Computed values

At the SOGGA11 level, Na3WO3F3 in R3 (+2.4% uniaxial strain along [0001]) shows a mean clamped-ion dielectric constant of 2.247, a mean long-wavelength refractive index of 1.499 and a signed birefringence (n_ε − n_ω) of -0.070. According to r²SCAN+D3(BJ)-ATM, ScAgSe2 in R3m, #160 (uniaxial [0001] strain of -1.5%) has a mean clamped-ion dielectric constant of 8.417 and a mean long-wavelength refractive index of 2.901.